Computed values

compound	space group	system	method	result
Cr2NiSn3	Cmmm	-	r2SCAN	theoretical density 7.350 g cm⁻³; mean distance to the closest neighbouring atom 2.704 Å; a-axis lattice constant 5.710 Å; unit-cell parameter b 9.168 Å; length of lattice vector c 4.478 Å; avg. NN distance at the Cr site (10 neighbors) 2.756 Å
Cs2NiBi2	Cmcm	-	HSE06	ΔEf -0.35 eV per atom
Hf4NbC3N2	R-3m	-	SevenNet-0 (machine-learned potential)	Hill-averaged shear modulus GH 121.9 GPa; Young's modulus E in the Hill approximation 318.5 GPa; elastic constant C11 428.0 GPa; elastic constant C12 187.0 GPa; elastic constant C13 202.4 GPa; elastic constant C33 420.7 GPa
barium dititanate	C2/m	shear strain of +1.12% between the [100] and [010] directions	r2SCAN	energy difference ΔE with respect to the unstrained lattice 0.379 meV/atom; shear component of the stress tensor 0.992 GPa
Fe5Pt4Mn	P4/mmm	-	HSE06	N(E) within ~0.2 eV of EF 0.401 states/eV per atom; spin polarisation near the Fermi level -50.60 %; largest on-site spin moment 3.947 μB
Cd2Hg2Te3S	P1	uniaxial strain ε = -1% along [001]	HSE03	theoretical energy band gap 0.56 eV
La4BiAs2Te	Imma	-	PBEsol	ΔEf -1.44 eV per atom
ordered Ta3W0.5Mo0.5	I4/mmm	+1% (110) biaxial strain	PBEsol	N(E) within ~0.2 eV of EF 1.074 states/eV per atom; energy difference ΔE with respect to the unstrained lattice 3.435 meV/atom; avg. in-plane stress (+ = tension) 2.922 GPa